At the r2SCAN ΔSCF on r2SCAN+rVV10 geometries level, a C atom (in C6H18HfMgN3O; bonded to 3 H and N; one of 6 alike) of the adsorbed product of the step Mg-O-H* + Hf(NMe2)4 → Mg-O-Hf(NMe2)3* + HNMe2 (earlier: MgCp2 binds at O-H and loses Cp as CpH, then H2O replaces the grafted group's Cp with OH, releasing CpH) on α-cristobalite SiO2(101) with 4.9 Q³ silanols/nm² (coverage 0.61 per nm²) (remark: not checked against measurements; the product may have lower forms) shows a C 1s BE shift from C attached to 3 H and one N in TDMAHf vapor of 0.45 eV, a ΔBE_initial(C 1s) relative to C bound to 3 H and N in gas-phase TDMAHf of 0.81 eV and a final-state (FS) term of the C 1s CLS vs. C coordinated by 3 H and N in a free TDMAH molecule of -0.36 eV.